{"formula": "Hg2Zn5S7", "sg": "R3m, No. 160", "xc": "PBEsol+D3(BJ)", "calculated electronic band gap [eV]": 0.34}
{"formula": "NaBi2TaO6", "sg": "R3, No. 146", "case": "R3-ordered, unlike-pair fraction 100%", "xc": "mBJ", "calculated electronic band gap [eV]": 4.28}
{"formula": "SnCdGe2As4", "sg": "P1, No. 1", "xc": "LDA", "calculated electronic band gap [eV]": 0.00}
{"formula": "Mo2VReS8", "sg": "Imm2, No. 44", "xc": "HSE06", "calculated electronic band gap [eV]": 1.10}
{"formula": "chalcopyrite CuBSe2", "sg": "I-42d, No. 122", "case": "biaxially strained by -4.5% in the (001) plane, cell otherwise fixed", "xc": "WC", "calculated electronic band gap [eV]": 1.43}
{"formula": "CsRbAgBi", "sg": "Amm2, No. 38", "xc": "optB88-vdW", "calculated electronic band gap [eV]": 0.66}
{"formula": "Mg4GeTeSe4", "sg": "I4/m, No. 87", "xc": "N12", "calculated electronic band gap [eV]": 0.66}
{"formula": "W2AlC", "sg": "P63/mmc, No. 194", "case": "shear strain of +1.12% between the [11-20] and [0001] directions", "xc": "r2SCAN", "calculated electronic band gap [eV]": 0.00}
{"formula": "PdCu2Ag", "sg": "P4/mmm, No. 123", "xc": "LDA", "calculated electronic band gap [eV]": 0.00}
{"formula": "HfCuSiP", "sg": "P4/nmm, No. 129", "xc": "HSE12", "calculated electronic band gap [eV]": 0.00}
{"formula": "In4Al2N5Sb", "sg": "P3m1", "xc": "HSE06", "calculated electronic band gap [eV]": 0.00}
{"formula": "ZnS (zinc(II) sulfide)", "sg": "P3m1, No. 156", "case": "biaxial ε∥ = +2%, (10-10) plane", "experiment": "unstrained ZnS (cubic, F-43m): band gap = 3.67 eV (298 K)", "xc": "r2SCAN", "calculated electronic band gap [eV]": 2.50}
{"formula": "Na5AgAs2", "sg": "R-3m, No. 166", "xc": "HSE06", "calculated electronic band gap [eV]": 0.90}
{"formula": "ordered Sn0.5Si0.5O2", "sg": "P63, No. 173", "xc": "mTASK", "calculated electronic band gap [eV]": 5.51}
{"formula": "AuLi4", "sg": "I4/m", "xc": "LDA", "calculated electronic band gap [eV]": 0.00}
{"formula": "Sn2Te3", "sg": "R-3m", "xc": "r2SCAN", "calculated electronic band gap [eV]": 0.00}